According to DFT-PBEsol, the band of the O-H stretch of hydrogen-bonded OH bonded to Si (one mode per cell) at the reacting site before the step O-Ru(C5H5)* + H2O + H2O → O-Ru(OH)* + CpH + H2O (earlier: RuCp2 binds at O-H and loses Cp as CpH) on Q³ α-cristobalite SiO2(101) surface (4.9 SiOH nm⁻²) (1.6 nm² cell) (remark: such values missed their lab check in r2SCAN+rVV10) has a harmonic vibrational frequency of 3278 cm-1.
According to r2SCAN+rVV10, the band of the symmetric Ru-C stretch of CH bonded to two C and Ru (one mode per cell) at the reacting site after the step O-H* + RuCp2 → O-Ru(C5H5)* + CpH on hydroxylated monoclinic HfO2(-111), with 2.3 terminal OH and 2.3 bridging OH per nm² (1.3 nm² cell) (remark: such values missed their lab check in r2SCAN+rVV10; the product may have lower forms) has a harmonic vibrational frequency of 399 cm-1 and a harmonic vibrational frequency upon H-to-D isotopic substitution of 376 cm-1.
At the r2SCAN+rVV10 level, the band of the O-H stretch of hydrogen-bonded OH bonded to two Zn (one mode per cell) at the reacting site before the step O-SiH2(NEt2)* + H2O → O-SiH2(OH)* + HNEt2 (earlier: SiH2(NEt2)2 binds at O-H and loses NEt2 as HNEt2) on OH-terminated amorphous InGaZnO4 (6.9 OH nm⁻²) (1.2 nm² cell) (remark: such values missed their lab check in r2SCAN+rVV10; one small patch, and a learned potential made the glass) shows a harmonic vibrational frequency of 3651 cm-1 and a harmonic vibrational frequency upon H-to-D isotopic substitution of 2658 cm-1.
At the DFT-r2SCAN level, B on Si's site next to interstitial Mn in diamond cubic Si (space group Fd-3m) (charge 0, Cs but nearly C3v symmetry, local vibrational mode: the 2nd highest of 3) (remark: less sure, as it changed much in a smaller cell) shows a harmonic frequency of 534 cm-1, a harmonic local-mode frequency with boron-10 substituted for the defect's boron-11 atom of 552 cm-1 and a harmonic wavenumber for ²⁸Si → ³⁰Si substitution at a site 2.13 Å from the B atom of the defect of 532 cm-1.